Simulation summary

rev-vdW-DF2//r2SCAN+rVV10 predicts that the reaction B(C2H5)2* → BH(C2H5)* + C2H4(g) (β-hydride elimination; the group's β H atom goes to the B atom that bore the alkyl) at the two atoms of one dimer (Ge-B(C2H5)2 and Ge-H) on otherwise H-covered Ge(001) with a (2×1) reconstruction (A = 2.56 nm² per surface cell) (remark: not checked against measurements; a lower path may exist; no saddle was found) has an activation energy barrier (Ea) of 1.58 eV. HSE06-D3(BJ)//r2SCAN+rVV10 gives the etch step (*O)2SiCl2 + HCl(g) → (*O)SiCl3 + *OH (HCl breaking the Si-O back bond) on SiO₂(0001) (α-quartz, 9.7 geminal SiOH/nm²) (simulation cell of 1.44 nm²) (remark: r2SCAN+rVV10 missed its lab check on barriers) an energy barrier from the adsorbed reactants to the transition state of 1.72 eV, a transition-state energy relative to the separated reactants of 1.45 eV, a reverse barrier of 0.55 eV and an overall forward barrier (maximum energy rise between any two states in reaction order) of 1.72 eV. RPBE//r2SCAN+rVV10 predicts that the reaction N-H* + N-Zr(C5H5)(NMe2)2* → (N)2Zr(C5H5)(NMe2)* + HNMe2 (later ligand exchange; following N-H* + ZrCp(NMe2)3 → N-Zr(C5H5)(NMe2)2* + HNMe2; the grafted Zr is bonded to one NH of the surface) on β-Si₃N₄(0001) surface with 6.0 NH₂/nm² and 6.0 NH/nm² (in-plane supercell area of 1.50 nm²) (remark: r2SCAN+rVV10 missed its lab check on barriers; may be largely strain) has a reaction barrier of 1.14 eV and a transition-state energy relative to the adsorbed products of 1.22 eV. r2SCAN+rVV10 gives the reaction Ga(CH3)2* + H* → GaCH3* + CH4(g) (elimination from an adsorbed fragment; the group's CH3 leaves with the other site's H) at the two atoms of one dimer (Ge-Ga(CH3)2 and Ge-H) on 2×1-reconstructed Si(001) with all other surface sites terminated by H (in-plane supercell area of 2.36 nm²) (remark: not checked against measurements) a reaction barrier of 1.68 eV and a transition-state energy relative to the adsorbed products of 1.27 eV. r2SCAN+rVV10 gives the reaction Si-H* + In(acac)3 → Si-In(acac)2* + Hacac (ligand exchange on a hydrogen-ended surface) on Si(100)-(2×1), with one H on each dimer atom (1.18 nm² cell) (remark: not checked against measurements; crowded by its periodic images) an Ea (from the adsorbed state) of 1.68 eV, a transition-state energy relative to the separated reactants of 0.90 eV, a transition-state energy relative to the adsorbed products of 1.52 eV and an overall barrier Eb (biggest climb from any state to a downstream state, up to and including desorption) of 1.68 eV.